At the rev-vdW-DF2 level, an ordered monolayer of the amine C6H7N (R-NH2 → RNH2*, R = phenyl) on pristine (110) face of RuAl (remark: this kind of calculation missed its lab check; r2SCAN+rVV10's magnetism here may be an artefact; at one density or more, a ring has leant over, and binds through its carbons) shows a packing density with the lowest energy per molecule (out of 3.19 and 3.99) of 3.19 molecules/nm².

According to optB88-vdW on rev-vdW-DF2 geometries, an ordered monolayer of the sulfonic acid C12H26O3S (R-SO3H → RSO3* + H*, R = dodecyl, H* on a surface anion) on bare tetragonal SrTiO3(001), TiO2-ended (remark: this kind of calculation missed its lab check) has a packing density with the lowest energy per molecule (out of 2.2, 3.3 and 4.95) of 3.30 molecules/nm².

According to rev-vdW-DF2, an ordered monolayer of the alcohol C8H18O (R-OH → RO* + ½ H2, R = octyl) on bare Pt(111) surface (remark: this kind of calculation missed its lab check) has a packing density with the lowest energy per molecule (out of 3.75, 4.28 and 5) of 3.75 molecules/nm².

According to optB88-vdW on rev-vdW-DF2 geometries, an ordered monolayer of the thiol C11H25NS (R-SH → RS* + ½ H2, R = 11-aminoundecyl) on bare Mo(110) surface (remark: this kind of calculation missed its lab check) has a packing density with the lowest energy per molecule (out of 3.58, 4.09 and 4.77) of 3.58 molecules/nm².

According to BEEF-vdW on rev-vdW-DF2 geometries, an ordered monolayer of the phosphonic acid C12H27O3P (R-PO(OH)2 → RPO3H* + ½ H2, R = dodecyl) on bare CoSi2(111), ending in a Si-Co-Si trilayer (remark: this kind of calculation missed its lab check; at one density or more, a proton has passed between the heads, so the equation gives their average form; at one density or more, includes a rearrangement of the surface) has a packing density with the lowest energy per molecule (out of 3.28 and 4.1) of 4.10 molecules/nm².

According to optB88-vdW on rev-vdW-DF2 geometries, an ordered monolayer of the carboxylic acid C13H26O2 (R-COOH → RCOO* + H*, R = dodecyl, H* on a surface anion) on unpassivated (10-10) face of wurtzite ZnO (remark: this kind of calculation missed its lab check) has a packing density with the lowest energy per molecule (out of 2.98, 3.98 and 4.47) of 2.98 molecules/nm².

According to optB88-vdW on rev-vdW-DF2 geometries, an ordered monolayer of the carboxylic acid C12H25NO2 (R-COOH → RCOO* + ½ H2, R = 11-aminoundecyl) on pristine (100) face of TiN (remark: this kind of calculation missed its lab check) has a packing density with the lowest energy per molecule (out of 3.2, 3.74 and 4.48) of 4.48 molecules/nm².

According to BEEF-vdW on rev-vdW-DF2 geometries, an ordered monolayer of the phosphonic acid C11H25O3P (R-PO(OH)2 → RPO3H* + H*, R = undecyl, H* on a surface anion) on unpassivated (110) face of rutile-structured TiO2 (remark: this kind of calculation missed its lab check; sensitive to the slab's thickness; at one density or more, not every molecule is bonded to the surface; at one density or more, protons moved, so the layer isn't quite the equation's product) has a packing density with the lowest energy per molecule (out of 2.61, 3.49 and 5.23) of 2.61 molecules/nm².